Li4S3OH4 (Pm) was studied in HSE06 (remark: doubtful: the cell and its end members may not have kept one structure), where its alloy formation enthalpy from the Ama2 parent compounds LiOH and LiSH equals 24.15 meV per atom.

Li2SOH2 (Pmn21) was studied in RPA@r2SCAN, where its alloy formation enthalpy from the Ama2 parent compounds LiOH and LiSH equals 23.96 meV per atom.